Computed values

HSE06 on r²SCAN geometries run on amorphous indium-gallium oxide (2:1 In:Ga), O atom (bonded to 4 In at 2.16 to 2.30 Å), melt-quench model no. 6, without defects (remark: such values missed their lab check; a learned potential made the glass) finished: ¹⁷O quadrupolar coupling constant C_Q = 4.59 MHz
LAK on r²SCAN geometries run on amorphous indium-gallium oxide (1:2 In:Ga), O atom (bonded to 1 In and 2 Ga; 2.32 Å from the defect) at an O vacancy with one H 3.6 Å away (charge -1; as H on metal; the missing O was bonded to 1 In and 2 Ga; the metals nearest to the vacant site are In at 1.5 Å, Ga at 1.7 Å, In at 2.5 Å, Ga at 3.0 Å and Ga at 3.3 Å) (remark: such values missed their lab check; a learned potential made the glass; metals trap two of the electrons, and in HSE06 such forms are almost never as stable as charge +1) finished: ¹⁷O quadrupolar coupling constant C_Q = 3.52 MHz
LAK on r²SCAN geometries run on amorphous gallium-zinc oxide (2:1 Ga:Zn), O atom (bonded to 2 Ga and 1 Zn; 3.72 Å from the defect) at interstitial H (charge -1; as a hydroxyl; nearest metals Ga at 2.4 Å, Ga at 2.4 Å, Ga at 2.6 Å, Ga at 2.9 Å and Ga at 3.0 Å) (remark: such values missed their lab check; a learned potential made the glass; metals trap two of the electrons; includes a lasting rearrangement of the glass) finished: ¹⁷O quadrupolar coupling constant C_Q = 5.39 MHz
DFT-r2SCAN run on amorphous indium-gallium oxide (1:5 In:Ga), O atom (bonded to 3 Ga; 3.95 Å from the defect) at interstitial H (charge -1; as a hydroxyl; nearest metals In at 2.5 Å, Ga at 2.6 Å, Ga at 2.6 Å, In at 3.0 Å and Ga at 3.2 Å) (remark: such values missed their lab check; a learned potential made the glass; metals trap two of the electrons, and in HSE06 such forms are almost never as stable as charge +1) finished: ¹⁷O quadrupolar coupling constant C_Q = 4.91 MHz, quadrupole asymmetry parameter η = 0.38
HSE06 on r²SCAN geometries run on amorphous In-Zn oxide (In:Zn = 2:1), O atom (bonded to 2 In and 2 Zn; 2.73 Å from the defect) at an O vacancy holding one H (charge +1; as H on metal; the missing O was bonded to 2 In and 1 Zn; nearest metals Zn at 1.8 Å, In at 2.1 Å, In at 2.6 Å, In at 3.7 Å and Zn at 3.8 Å) (remark: such values missed their lab check; a learned potential made the glass; includes a lasting rearrangement of the glass) finished: ¹⁷O quadrupolar coupling constant C_Q = 1.64 MHz
LAK on r²SCAN geometries run on amorphous gallium-zinc oxide (1:1 Ga:Zn), O atom (bonded to 1 Ga and 3 Zn; 3.28 Å from the defect) at an O vacancy holding one H (charge -1; as H on metal; the missing O was bonded to 1 Ga and 3 Zn; nearest metals Zn at 1.7 Å, Zn at 1.9 Å, Ga at 2.2 Å, Zn at 2.6 Å and Ga at 3.2 Å) (remark: such values missed their lab check; a learned potential made the glass; metals trap two of the electrons; the sign means little, as η is near 1) finished: ¹⁷O quadrupolar coupling constant C_Q = 1.67 MHz
HSE06 on r²SCAN geometries run on non-crystalline In2O3, O atom (bonded to 4 In; 3.84 Å from the defect) at an O vacancy (charge +2; the missing O was bonded to 4 In; nearest metals In at 2.3 Å, In at 2.5 Å, In at 2.5 Å, In at 2.7 Å and In at 3.7 Å) (remark: such values missed their lab check; a learned potential made the glass) finished: ¹⁷O quadrupolar coupling constant C_Q = 3.17 MHz
HSE06 on r²SCAN geometries run on amorphous indium-gallium oxide (1:1 In:Ga), O atom (bonded to 2 In and 1 Ga; 3.75 Å from the defect) at an O vacancy (charge +2; the missing O was bonded to 3 In and 1 Ga; nearest metals In at 2.1 Å, Ga at 2.2 Å, In at 2.3 Å, In at 2.6 Å and Ga at 3.4 Å) (remark: such values missed their lab check; a learned potential made the glass) finished: ¹⁷O quadrupolar coupling constant C_Q = 4.70 MHz
LAK on r²SCAN geometries run on a-In–Ga–Zn–O with cation ratio In:Ga:Zn = 2:3:1, O atom (bonded to 1 In and 3 Ga; to 3 Ga without the defect; 2.70 Å from the defect) at an O vacancy holding one H (charge -1; as H on metal; the missing O was bonded to 2 In and 2 Ga; nearest metals In at 1.6 Å, In at 2.1 Å, Ga at 2.2 Å, Ga at 2.3 Å and Zn at 3.4 Å) (remark: such values missed their lab check; a learned potential made the glass; metals trap two of the electrons, and in HSE06 such forms are almost never as stable as charge +1) finished: ¹⁷O quadrupolar coupling constant C_Q = 3.28 MHz
DFT-r2SCAN run on a-In–Ga–Zn–O with cation ratio In:Ga:Zn = 2:1:3, O atom (bonded to 1 In, 1 Ga and 1 Zn; 3.88 Å from the defect) at an O vacancy holding one H (charge +1; as H on metal; the missing O was bonded to 1 In and 2 Zn; nearest metals Zn at 1.8 Å, In at 2.0 Å, Zn at 2.6 Å, Zn at 3.4 Å and Zn at 3.4 Å) (remark: such values missed their lab check; a learned potential made the glass) finished: ¹⁷O quadrupolar coupling constant C_Q = 4.94 MHz, quadrupole asymmetry parameter η = 0.50
LAK on r²SCAN geometries run on amorphous In-Ga-Zn oxide (In:Ga:Zn = 1:1:2), O atom (bonded to 2 In, 1 Ga and 1 Zn; 2.86 Å from the defect) at an O vacancy (charge +2; the missing O was bonded to 2 In and 2 Zn; nearest metals Zn at 2.3 Å, In at 2.3 Å, In at 2.4 Å, Zn at 2.9 Å and Zn at 3.2 Å) (remark: such values missed their lab check; a learned potential made the glass; includes a lasting rearrangement of the glass) finished: ¹⁷O quadrupolar coupling constant C_Q = 2.54 MHz
HSE06 on r²SCAN geometries run on amorphous indium-zinc oxide (1:5 In:Zn), O atom (neighbours Zn at 1.97 Å (which has 4 O), Zn at 2.01 Å (4 O), Zn at 2.01 Å (4 O), Zn at 2.10 Å (4 O); 2.02 Å from the defect) at an O vacancy (charge +2; the missing O was bonded to 4 Zn; nearest metals Zn at 1.9 Å, Zn at 2.0 Å, Zn at 2.1 Å, Zn at 2.9 Å and Zn at 3.3 Å) (remark: such values missed their lab check; a learned potential made the glass) finished: ¹⁷O quadrupolar coupling constant C_Q = 1.87 MHz, quadrupole asymmetry parameter η = 0.89
DFT-r2SCAN run on amorphous gallium-zinc oxide (1:5 Ga:Zn), O atom (bonded to 1 Ga and 2 Zn; 2.86 Å from the defect) at an O vacancy holding two H (charge +2; as one H on metal and a hydroxyl; the missing O was bonded to 4 Zn; nearest metals Zn at 1.9 Å, Zn at 1.9 Å, Zn at 2.3 Å, Zn at 2.9 Å and Zn at 3.1 Å) (remark: such values missed their lab check; a learned potential made the glass) finished: ¹⁷O quadrupolar coupling constant C_Q = 3.78 MHz, quadrupole asymmetry parameter η = 0.75
HSE06 on r²SCAN geometries run on amorphous In-Ga-Zn oxide (In:Ga:Zn = 1:2:1), O atom (bonded to 2 In and 2 Zn; 2.67 Å from the defect) at interstitial H (charge -1; as a hydroxyl; nearest metals Ga at 2.5 Å, Ga at 2.5 Å, Ga at 2.8 Å, In at 2.8 Å and In at 3.0 Å) (remark: such values missed their lab check; a learned potential made the glass; it may ionize in a larger cell; metals trap two of the electrons, and in HSE06 such forms are almost never as stable as charge +1; includes a lasting rearrangement of the glass) finished: ¹⁷O quadrupolar coupling constant C_Q = 3.22 MHz
HSE06 on r²SCAN geometries run on amorphous gallium-zinc oxide (1:2 Ga:Zn), O atom (bonded to 2 Ga and 2 Zn; 3.91 Å from the defect) at an O vacancy holding one H (charge -1; as H on metal; the missing O was bonded to 1 Ga and 2 Zn; nearest metals Zn at 1.3 Å, Zn at 2.0 Å, Ga at 2.7 Å, Ga at 3.2 Å and Ga at 3.4 Å) (remark: such values missed their lab check; a learned potential made the glass; metals trap two of the electrons, and in HSE06 such forms are almost never as stable as charge +1) finished: ¹⁷O quadrupolar coupling constant C_Q = -2.78 MHz
LAK on r²SCAN geometries run on a-In–Ga–Zn–O with cation ratio In:Ga:Zn = 2:1:2, O atom (bonded to 2 In and 1 Zn; 2.79 Å from the defect) at an O vacancy holding one H (charge +1; as H on metal; the missing O was bonded to 1 In, 1 Ga and 1 Zn; nearest metals Ga at 1.7 Å, In at 2.3 Å, Zn at 2.4 Å, In at 3.3 Å and Zn at 3.3 Å) (remark: such values missed their lab check; a learned potential made the glass) finished: ¹⁷O quadrupolar coupling constant C_Q = 5.05 MHz
HSE06 on r²SCAN geometries run on amorphous indium-zinc oxide (1:3 In:Zn), O atom (bonded to 2 In and 2 Zn; 3.31 Å from the defect) at an O vacancy holding one H (charge -1; as H on metal; the missing O was bonded to 3 In and 1 Zn; nearest metals Zn at 1.8 Å, In at 1.9 Å, Zn at 2.0 Å, In at 2.8 Å and In at 3.7 Å) (remark: such values missed their lab check; a learned potential made the glass; it may ionize in a larger cell; metals trap two of the electrons, and in HSE06 such forms are almost never as stable as charge +1; includes a lasting rearrangement of the glass) finished: ¹⁷O quadrupolar coupling constant C_Q = 3.16 MHz
LAK on r²SCAN geometries run on amorphous indium-zinc oxide (1:2 In:Zn), O atom (bonded to 1 In and 3 Zn; 2.85 Å from the defect) at an O vacancy holding one H (charge -1; as H on metal; the missing O was bonded to 1 In and 3 Zn; nearest metals Zn at 1.9 Å, Zn at 2.1 Å, In at 2.3 Å, Zn at 2.4 Å and Zn at 2.8 Å) (remark: such values missed their lab check; a learned potential made the glass; it may ionize in a larger cell; metals trap two of the electrons, and in HSE06 such forms are almost never as stable as charge +1) finished: ¹⁷O quadrupolar coupling constant C_Q = -1.35 MHz
HSE06 on r²SCAN geometries run on a-In–Ga–Zn–O with cation ratio In:Ga:Zn = 1:4:1, O atom (bonded to 3 Ga; 3.71 Å from the defect) at an O vacancy holding one H (charge -1; as H on metal; the missing O was bonded to 2 Ga and 1 Zn; nearest metals Ga at 1.3 Å, Ga at 1.7 Å, Zn at 2.1 Å, Ga at 3.0 Å and Ga at 3.5 Å) (remark: such values missed their lab check; a learned potential made the glass; metals trap two of the electrons, and in HSE06 such forms are almost never as stable as charge +1) finished: ¹⁷O quadrupolar coupling constant C_Q = 5.35 MHz
DFT-r2SCAN run on non-crystalline InGaZnO4, O atom (bonded to 1 In and 3 Zn; 2.89 Å from the defect) at interstitial H (charge -1; as H on metal; nearest metals Zn at 1.6 Å, In at 1.9 Å, Zn at 2.5 Å, Ga at 3.5 Å and Ga at 3.5 Å) (remark: such values missed their lab check; a learned potential made the glass; usually not the lowest form at this charge) finished: ¹⁷O quadrupolar coupling constant C_Q = -2.25 MHz, quadrupole asymmetry parameter η = 0.85
LAK on r²SCAN geometries run on a-In–Ga–Zn–O with cation ratio In:Ga:Zn = 3:2:1, O atom (bonded to 2 Ga and 1 Zn; 3.69 Å from the defect) at an O vacancy holding one H (charge -1; as H on metal; the missing O was bonded to 1 In, 1 Ga and 2 Zn; nearest metals Ga at 1.8 Å, Zn at 2.1 Å, In at 2.4 Å, Zn at 2.7 Å and Ga at 3.2 Å) (remark: such values missed their lab check; a learned potential made the glass; it may ionize in a larger cell; metals trap two of the electrons, and in HSE06 such forms are almost never as stable as charge +1) finished: ¹⁷O quadrupolar coupling constant C_Q = 5.08 MHz
DFT-r2SCAN run on amorphous indium-zinc oxide (1:1 In:Zn), O atom (bonded to 2 In and 2 Zn at 2.00 to 2.24 Å), melt-quench model no. 6, without defects (remark: such values missed their lab check; a learned potential made the glass; the sign means little, as η is near 1) finished: ¹⁷O quadrupolar coupling constant C_Q = -2.24 MHz, quadrupole asymmetry parameter η = 0.95
HSE06 on r²SCAN geometries run on amorphous indium-gallium oxide (3:1 In:Ga), O atom (bonded to 4 In; 3.89 Å from the defect) at an O vacancy with one H 3.2 Å away (charge -1; as H on metal; the missing O was bonded to 4 In; the metals nearest to the vacant site are In at 1.8 Å, In at 1.8 Å, In at 2.4 Å, In at 3.8 Å and In at 3.8 Å) (remark: such values missed their lab check; a learned potential made the glass; metals trap two of the electrons, and in HSE06 such forms are almost never as stable as charge +1; the sign means little, as η is near 1) finished: ¹⁷O quadrupolar coupling constant C_Q = 2.25 MHz
DFT-r2SCAN run on a-In–Ga–Zn–O with cation ratio In:Ga:Zn = 10:1:1, O atom (bonded to 4 In at 2.11 to 2.27 Å) (the lower in coupling of 2 such), melt-quench model no. 5, without defects (remark: such values missed their lab check; a learned potential made the glass) finished: ¹⁷O quadrupolar coupling constant C_Q = 1.54 MHz, quadrupole asymmetry parameter η = 0.54
HSE06 on r²SCAN geometries run on a-In–Ga–Zn–O with cation ratio In:Ga:Zn = 5:1:6, O atom (neighbours Ga at 1.88 Å (which has 4 O), Ga at 1.88 Å (4 O), In at 2.37 Å (5 O), In at 2.48 Å (6 O); 2.46 Å from the defect) at interstitial H (charge -1; as H on metal; nearest metals In at 1.8 Å, Ga at 2.2 Å, Zn at 2.6 Å, Zn at 2.7 Å and Ga at 2.9 Å) (remark: such values missed their lab check; a learned potential made the glass; usually not the lowest form at this charge) finished: ¹⁷O quadrupolar coupling constant C_Q = -3.43 MHz, quadrupole asymmetry parameter η = 0.83
DFT-r2SCAN run on a-In–Ga–Zn–O with cation ratio In:Ga:Zn = 1:1:4, O atom (bonded to 1 In and 3 Zn; 2.68 Å from the defect) at an O vacancy holding two H (charge 0; as two H on metals; the missing O was bonded to 1 In, 1 Ga and 2 Zn; nearest metals Ga at 1.8 Å, Zn at 2.1 Å, In at 2.4 Å, Zn at 2.6 Å and Ga at 3.3 Å) (remark: such values missed their lab check; a learned potential made the glass) finished: ¹⁷O quadrupolar coupling constant C_Q = -1.64 MHz, quadrupole asymmetry parameter η = 0.78
LAK on r²SCAN geometries run on a-In–Ga–Zn–O with cation ratio In:Ga:Zn = 1:3:6, O atom (bonded to 1 Ga and 2 Zn; 3.58 Å from the defect) at an O vacancy (charge +2; the missing O was bonded to 2 Ga and 1 Zn; nearest metals Ga at 1.6 Å, Ga at 2.0 Å, Zn at 2.4 Å, Ga at 3.3 Å and Zn at 3.3 Å) (remark: such values missed their lab check; a learned potential made the glass; includes a lasting rearrangement of the glass) finished: ¹⁷O quadrupolar coupling constant C_Q = 3.36 MHz
DFT-r2SCAN run on a-In–Ga–Zn–O with cation ratio In:Ga:Zn = 3:1:1, O atom (bonded to 2 In and 1 Ga; 3.56 Å from the defect) at an O vacancy (charge 0; the missing O was bonded to 3 In and 1 Zn; nearest metals In at 1.8 Å, In at 2.1 Å, Zn at 2.4 Å, In at 2.4 Å and Ga at 2.9 Å) (remark: such values missed their lab check; a learned potential made the glass) finished: ¹⁷O quadrupolar coupling constant C_Q = 5.55 MHz, quadrupole asymmetry parameter η = 0.15
DFT-r2SCAN run on a-In–Ga–Zn–O with cation ratio In:Ga:Zn = 5:1:3, O atom (bonded to 2 In and 2 Zn; 3.73 Å from the defect) at an O vacancy (charge +2; the missing O was bonded to 2 In and 2 Zn; nearest metals In at 2.3 Å, In at 2.5 Å, Zn at 2.5 Å, Zn at 2.7 Å and Zn at 2.8 Å) (remark: such values missed their lab check; a learned potential made the glass; includes a lasting rearrangement of the glass) finished: ¹⁷O quadrupolar coupling constant C_Q = -1.66 MHz, quadrupole asymmetry parameter η = 0.18
LAK on r²SCAN geometries run on amorphous gallium-zinc oxide (5:1 Ga:Zn), O atom (bonded to 3 Ga; 3.85 Å from the defect) at interstitial H (charge -1; as a hydroxyl; nearest metals Ga at 2.3 Å, Ga at 2.6 Å, Ga at 2.7 Å, Zn at 3.0 Å and Ga at 3.2 Å) (remark: such values missed their lab check; a learned potential made the glass; metals trap two of the electrons; includes a lasting rearrangement of the glass) finished: ¹⁷O quadrupolar coupling constant C_Q = 4.97 MHz
HSE06 on r²SCAN geometries run on amorphous indium-zinc oxide (5:1 In:Zn), O atom (bonded to 4 In at 2.14 to 2.43 Å), melt-quench model no. 7, without defects (remark: such values missed their lab check; a learned potential made the glass) finished: ¹⁷O quadrupolar coupling constant C_Q = -2.83 MHz
DFT-r2SCAN run on amorphous In-Ga-Zn oxide (In:Ga:Zn = 2:1:1), O atom (bonded to 2 In and 1 Ga; 3.61 Å from the defect) at an O vacancy holding one H (charge +1; as H on metal; the missing O was bonded to 3 In; nearest metals In at 1.9 Å, In at 2.1 Å, In at 2.3 Å, In at 3.1 Å and Ga at 3.3 Å) (remark: such values missed their lab check; a learned potential made the glass) finished: ¹⁷O quadrupolar coupling constant C_Q = 5.56 MHz, quadrupole asymmetry parameter η = 0.35